Computed values

With HISS, we obtain for an interstitial O atom near the interface of a SiO2 layer on Si(111) (9.0 Å into the Si from interface 2, bonded to 2 Si at charge 0) (remark: one site in one model; shallow levels aren't counted) a stable charge state throughout the Si band gap of 0.00 e.